LaPtAs (P63/mmc)
functional: OFR2
density of states within about 0.4 eV of the Fermi energy: 0.336 states/eV per atom

Au₂CuSnTe₄ (gold copper tin telluride) (I4̄2m, #121), neutral Hᵢ defect, 32-atom cell
functional: OFR2
density of states within about 0.4 eV of the Fermi energy: 0.347 states/eV per atom